First-principles data

r2SCAN+rVV10 run on intermetallic Li2CdSn (Fm-3m) finished: bulk modulus B = 42 GPa
PBE0 run on calcium scandium fluoride Ca7ScF16 (Fm-3m) finished: volumetric mass density = 3.24 g/cm^3, energy relative to competing phases = 35 meV/atom
the study of a defect (r2SCAN+rVV10, against HSE06's band edges) run on N6S5 (pentasulfur hexanitride) (C2/c), H at an interstitial site finished: defect formation energy E_f (E_F at midgap, most favorable chemical potentials) = 0.31 eV
r²SCAN run on Mg2Si5N8 (P21) finished: bulk modulus B = 135 GPa
r²SCAN run on PrCu4Ag (F-43m), neutral Cu vacancy (remark: 4f moments left out) finished: change in net spin moment caused by a single vacancy = 0.00 μB
r²SCAN run on Ba2Ni2Hg (Cmmm) finished: elastic shear modulus = 15 GPa, Young's modulus = 37 GPa
r²SCAN run on vanadium ruthenium germanide V2RuGe (F-43m), (110) slab finished: work function = 4.51 eV
the study of a defect (r2SCAN+rVV10, against HSE06's band edges, with one trapped carrier's self-interaction removed) run on Sr5Sb2O2 (Ima2), substitutional Ge impurity at the Sb site finished: defect formation energy E_f (E_F at midgap, most favorable chemical potentials) = 0.33 eV, formation energy of the defect on its preferred site (Fermi level at midgap, most favourable chemical potentials) = 0.33 eV
r2SCAN+rVV10 run on yttrium aluminum nitride Y3AlN (Pm-3m), (210) slab finished: surface formation energy = 1.69 J/m²
r²SCAN run on BaBi2Nb2O9 (barium bismuth niobate) (Cmc21) finished: volume per atom = 14.4 Å3/atom
r2SCAN+rVV10 run on cubic cesium potassium antimonide finished: elastic shear modulus = 11 GPa, Young's modulus = 27 GPa
GGA-PBEsol run on niobium boride Nb3B2 (P4/mbm) finished: formation energy from the elements = -0.70 eV per atom
r²SCAN run on intermetallic Y6TcBi2 (P-62m) finished: elastic shear modulus = 37 GPa, Young's modulus = 93 GPa
r²SCAN run on yttrium carbide Y4C7 (P21/c), Si at an interstitial site (remark: may include the filling of a band) finished: binding energy E_b of one inserted Si atom = -2.81 eV
r²SCAN run on vanadium ruthenium silicide V3Ru4Si (R-3m), (11-26) slab finished: surface formation energy = 2.81 J/m²
r2SCAN+rVV10 run on silver chromium oxide AgCr3O8 (C2/m) finished: formation energy from the elements = -1.78 eV per atom
r2SCAN+rVV10 run on Ca2Ta2O7 (Fd-3m) finished: energy of the self-trapped hole level above the valence band maximum = 1.32 eV, E_ST(h⁺) = 0.492 eV
r2SCAN+rVV10 run on W(N3)6 (P-3), (11-20) surface (remark: perhaps lowered by a distortion) finished: surface formation energy = 0.12 J/m²
r²SCAN run on lead titanium oxide Pb3TiO5 (Pmmn) finished: elastic shear modulus = 23 GPa, Young's modulus = 59 GPa
r²SCAN run on Na5Hf2F13 (C2/m) finished: volumetric mass density = 4.55 g/cm^3, energy relative to competing phases = -14 meV/atom, cohesive energy of the solid = 5.08 eV per atom
an estimate of Ce³⁺'s light (r2SCAN+U ΔSCF and a learned potential's force constants, scaled to measurement) run on Ca3Al3SbSi2O14 (P321) finished: estimated E_em (Ce³⁺, 5d→4f) = 3.22 eV
r²SCAN run on scandium rhodium oxide Sc3RhO6 (Ia-3) finished: calculated energy gap = 1.63 eV
GGA-PBEsol run on LaNi2P2 (I4/mmm) finished: bulk modulus B = 138 GPa
PET-MAD, in a cluster expansion on structures that the potential relaxed and DFT didn't run on Cu2InBS4 (I-4), pair: Cu In finished: ordering energy from an MLIP-based cluster expansion = 62 meV/atom